We ran r2SCAN on tetragonal Sc4CoZn3 in No. 123 and found that its resistivity × MFP, worst axis is 28.0 ×10⁻¹⁶ Ω m².

When triclinic CuAg2Zn9 in No. 2 is calculated with r2SCAN, the resistivity × MFP, worst axis is 16.6 ×10⁻¹⁶ Ω m².